Calculations on α-PbO2-type GeO2 with r2SCAN meta-GGA yield a hole self-trapping energy of 0.61 eV and a depth of the self-trapped hole's level of 1.77 eV.
With r2SCAN+rVV10, we obtain for F7 Kr1 Nb1 [P21/c, no. 14] a hole self-trapping energy of 1.93 eV and a depth of the self-trapped hole's level of 4.05 eV.
With r2SCAN meta-GGA, we obtain for F3 Tl1 [Pnma, no. 62] a hole self-trapping energy of 1.21 eV and a depth of the self-trapped hole's level of 3.10 eV.
Calculations on RbNaLiTlF6 [P21] with r2SCAN meta-GGA yield a hole self-trapping energy of 1.89 eV and a depth of the self-trapped hole's level of 4.41 eV.
Calculations on GaS [P42/m] with r2SCAN+rVV10 yield a hole self-trapping energy of 0.06 eV and a depth of the self-trapped hole's level of 0.37 eV.
With r2SCAN meta-GGA, we obtain for Cu2 Mg1 Se4 Si1 [Pmn21, no. 31] (remark: no self-trapped carrier was found) a hole self-trapping energy of 0.00 eV.
Calculations on K3AlO3 [C2/m] with r2SCAN meta-GGA yield a hole self-trapping energy of 0.84 eV and a depth of the self-trapped hole's level of 1.99 eV.
Calculations on Al1 Ba1 La1 O4 [Pnma, no. 62] with r2SCAN meta-GGA yield a hole self-trapping energy of 0.40 eV and a depth of the self-trapped hole's level of 1.56 eV.
With r2SCAN+rVV10, we obtain for Al1 Cl2 [Pnna, no. 52] a hole self-trapping energy of 1.52 eV and a depth of the self-trapped hole's level of 3.15 eV.
Calculations on SrSi4O9 [P321] with r2SCAN meta-GGA yield a hole self-trapping energy of 0.98 eV, a depth of the self-trapped hole's level of 2.86 eV and a depth of the level of a hole self-trapped on O of 2.86 eV.
Calculations on LBO (LiB3O5) with r2SCAN meta-GGA yield a hole self-trapping energy of 0.84 eV and a depth of the self-trapped hole's level of 2.51 eV.
With r2SCAN meta-GGA, we obtain for F11 Nb1 O1 Sn3 [P1, no. 1] a hole self-trapping energy of 1.43 eV and a depth of the self-trapped hole's level of 3.23 eV.
With r2SCAN meta-GGA, we obtain for Al3 Be2 Li3 S10 Zn2 [P21, no. 4] a hole self-trapping energy of 0.14 eV and a depth of the self-trapped hole's level of 1.02 eV.
With r2SCAN meta-GGA, we obtain for F2 K1 O1 Sc1 [P4/mmm, no. 123] a hole self-trapping energy of 1.00 eV and a depth of the self-trapped hole's level of 2.63 eV.
With r2SCAN meta-GGA, we obtain for CsK2B6O10Br [Cm] a hole self-trapping energy of 0.56 eV and a depth of the self-trapped hole's level of 1.97 eV.
Calculations on Au1 K1 La2 O4 [P-3m1, no. 164] with r2SCAN meta-GGA yield a hole self-trapping energy of 0.66 eV and a depth of the self-trapped hole's level of 1.45 eV.
With r2SCAN meta-GGA, we obtain for Ba2 H2 O4 [P21/c, no. 14] a hole self-trapping energy of 1.09 eV, a depth of the self-trapped hole's level of 2.38 eV and a depth of the level of a hole self-trapped on O of 2.38 eV.
Calculations on Rb2TlSbO3 [P213] with r2SCAN meta-GGA (remark: no self-trapped carrier was found) yield a hole self-trapping energy of 0.00 eV.
Calculations on wurtzite AlN [P63mc] with r2SCAN meta-GGA (remark: no self-trapped carrier was found) yield a hole self-trapping energy of 0.00 eV.
Calculations on Al6 F19 [P1, no. 1] with r2SCAN meta-GGA yield a hole self-trapping energy of 1.48 eV and a depth of the self-trapped hole's level of 3.71 eV.
With r2SCAN meta-GGA, we obtain for Cs1 F8 Ga4 H3 O4 [Cm, no. 8] a hole self-trapping energy of 1.52 eV and a depth of the self-trapped hole's level of 3.08 eV.
With r2SCAN+rVV10, we obtain for Rb3Mg3CH3Br8 [Ama2] a hole self-trapping energy of 1.26 eV and a depth of the self-trapped hole's level of 2.88 eV.
Calculations on layered perovskite LiLaTiO4 with r2SCAN meta-GGA yield a hole self-trapping energy of 0.41 eV and a depth of the self-trapped hole's level of 1.02 eV.
With r2SCAN meta-GGA, we obtain for Ba1 O1 [P63/mmc, no. 194] a hole self-trapping energy of 0.32 eV and a depth of the self-trapped hole's level of 1.29 eV.